Computed values

r2SCAN+rVV10 gives a 3-atom Cu cluster on Si(111), with one H on each top Si atom (remark: this method missed its lab check; reactions weren't searched for, so a lower one may exist) an energy of a surface-bond-breaking form relative to the ground-state intact form of -1.19 eV.